Simulation summary

[LAK with a full core hole on r2SCAN geometries] In-Ga-Zn oxide (amorphous, 4:2:3 metal atomic ratio), O atom (of a hydroxyl; neighbours Zn at 1.98 Å (which has 4 O), In at 2.17 Å (5 O), In at 2.58 Å (5 O); H at 0.982 Å; 0.98 Å from the defect) at interstitial H (charge +1; as a hydroxyl; nearest metals Zn at 2.5 Å, In at 2.6 Å, In at 2.9 Å, In at 3.1 Å and Ga at 3.2 Å) (remark: such values missed their lab check; a learned potential made the glass): O K-edge XANES onset shift (same atom, with defect minus without) = 2.06 eV, O K-edge absorption centroid shift relative to the same atom without the defect = 0.46 eV